{"formula": "H interstitial in amorphous In-Zn-O (In:Zn = 5:1)", "case": "per-site values, averaged", "xc": "HSE06", "remark": "a learned potential made the glass; not checked against measurements; some of its traps are shallow in r2SCAN, and may ionise in a larger cell", "total energy of the O–H configuration with two electrons trapped nearby minus that of the hydride, both at charge -1 [eV]": -0.54}
{"formula": "the (32-53) twin boundary in hcp Ru", "xc": "LAK + Landauer transport", "remark": "the same calculation in r2SCAN missed its lab check", "areal resistance [fΩ m²]": 0.674, "mean electron reflectivity [%]": 51.8, "area-normalised Landauer conductance, G/A [×10¹⁵ S/m²]": 0.7682}
{"formula": "amorphous HfO2 with 6.7 OH per nm²", "case": "intact adsorbed benzotriazole, coverage 0.84 per nm²", "xc": "r2SCAN on r2SCAN+rVV10 geometries", "remark": "one small patch, and a learned potential made the glass", "change in the vacuum energy level from the adsorbate-free to the adsorbate-covered surface [eV]": -0.67}
{"formula": "nickel monosilicide (NiSi)", "sg": "Pnma, #62", "case": "self-supporting film (orientation (001), thickness 0.84 nm), conduction along [100] at 300 K, slab of 12 atomic layers cleaved to leave Si 0.59 Å above the underlying Ni plane on each face, ordered array of 5.9 H adatoms per nm² on the upper face", "xc": "PBEsol on rescaled r2SCAN geometries", "remark": "not checked against measurements", "ballistic conductance per unit width at E − EF = -0.2 eV [G₀/nm]": 3.93, "ballistic conductance per unit width at E − EF = -0.1 eV [G₀/nm]": 4.53, "ballistic conductance per unit width at E − EF = +0.1 eV [G₀/nm]": 3.39, "ballistic conductance per unit width at E − EF = +0.2 eV [G₀/nm]": 3.44}